DFT results

- monoclinic TiSi3O8 (space group C2): PBEsol+U (remark: doubtful) average electron effective mass 4.79 m_e